Computed values

1. AlB2N2As in Cm: GGA-PBEsol mean density of states in a window of roughly ±0.2 eV centred on EF 0.148 states/eV per atom
2. Au7Zn in P2/m: TPSS mean density of states in a window of roughly ±0.2 eV centred on EF 0.283 states/eV per atom
3. tetragonal K2OsCl5Br in #107: RPBE mean density of states in a window of roughly ±0.2 eV centred on EF 0.685 states/eV per atom, electron spin polarization in an energy window around EF -100 %, maximum atom-resolved spin moment 1.443 Bohr magnetons
4. delta-NbN: GGA-PBE mean density of states in a window of roughly ±0.2 eV centred on EF 0.457 states/eV per atom, ⟨vF⟩ 8.637 10⁵ m/s
5. ScIn2P2As in P-6m2: PBE+D3(BJ) mean density of states in a window of roughly ±0.2 eV centred on EF 0.122 states/eV per atom
6. rutile TaO2 in #136: r²SCAN mean density of states in a window of roughly ±0.2 eV centred on EF 0.373 states/eV per atom
7. tetragonal EuPd2PAs in #99: GGA-PBE (remark: doubtful) mean density of states in a window of roughly ±0.2 eV centred on EF 0.890 states/eV per atom, electron spin polarization in an energy window around EF 57.15 %
8. cubic Laves phase LaAl2 in #227, at 6 GPa: GGA-PBEsol mean density of states in a window of roughly ±0.2 eV centred on EF 0.592 states/eV per atom
9. NiAu in C2/m, -1% biaxial strain in the (100) plane: GGA-PBE mean density of states in a window of roughly ±0.2 eV centred on EF 1.214 states/eV per atom, electron spin polarization in an energy window around EF -65.64 %, maximum atom-resolved spin moment 0.487 Bohr magnetons, energy relative to the unstrained structure 2.617 meV atom⁻¹, average of the two in-plane principal stresses (tension taken as positive) -3.167 GPa
10. trigonal TiPtSe2Te2 in #164, at 1 GPa: DFT-LDA mean density of states in a window of roughly ±0.2 eV centred on EF 0.666 states/eV per atom, electron spin polarization in an energy window around EF 14.32 %, maximum atom-resolved spin moment 0.102 Bohr magnetons
11. SrAg4AsSb in R3m, -2.4% uniaxial strain along [0001], other dimensions held: PBE+D4 mean density of states in a window of roughly ±0.2 eV centred on EF 0.140 states/eV per atom, energy relative to the unstrained structure 3.382 meV atom⁻¹, uniaxial stress (tension positive) -2.177 GPa
12. MnP-type NiGe, +1.6% biaxial strain in the (001) plane, other dimensions held: GGA-PBE mean density of states in a window of roughly ±0.2 eV centred on EF 0.296 states/eV per atom, energy relative to the unstrained structure 6.443 meV atom⁻¹, average of the two in-plane principal stresses (tension taken as positive) 4.810 GPa
13. NbS2, 2D form: rev-vdW-DF2 mean density of states in a window of roughly ±0.2 eV centred on EF 0.887 states/eV per atom, average in-plane Young's modulus of the sheet 91.92 N/m
14. MgSc7 in P-6m2: GGA-PBE mean density of states in a window of roughly ±0.2 eV centred on EF 1.878 states/eV per atom
15. tetragonal Li2Fe2PAs in #99, +3% biaxial strain in the (110) plane: revPBE mean density of states in a window of roughly ±0.2 eV centred on EF 0.567 states/eV per atom
16. Si-II: GFN1-xTB (tight binding) mean density of states in a window of roughly ±0.2 eV centred on EF 0.535 states/eV per atom, ⟨vF⟩ 7.965 10⁵ m/s, energy difference ΔE relative to the diamond-type (A4) structure 399.4 meV atom⁻¹
17. Pb2HgSeTe2 in P-3m1: r2SCAN+SOC (remark: doubtful) mean density of states in a window of roughly ±0.2 eV centred on EF 0.084 states/eV per atom
18. CuO in P42/mmc: r²SCAN mean density of states in a window of roughly ±0.2 eV centred on EF 0.542 states/eV per atom, ⟨vF⟩ 3.043 10⁵ m/s
19. orthorhombic TaWMo2As4 in #25: r²SCAN mean density of states in a window of roughly ±0.2 eV centred on EF 0.485 states/eV per atom
20. tetragonal WCrO6 in #123: r2SCAN+rVV10 mean density of states in a window of roughly ±0.2 eV centred on EF 0.471 states/eV per atom
21. orthorhombic Ta2Nb3CN4 in #38: revPBE mean density of states in a window of roughly ±0.2 eV centred on EF 0.330 states/eV per atom
22. rutile-type WO2, +2.4% biaxial strain in the (001) plane, other dimensions held: GGA-PBEsol (remark: doubtful) mean density of states in a window of roughly ±0.2 eV centred on EF 0.248 states/eV per atom
23. rhombohedral ordered CdS0.8Te0.2 in #166: LAK mean density of states in a window of roughly ±0.2 eV centred on EF 0.102 states/eV per atom
24. MgVO3 in Pm-3m: GGA-PBE mean density of states in a window of roughly ±0.2 eV centred on EF 0.323 states/eV per atom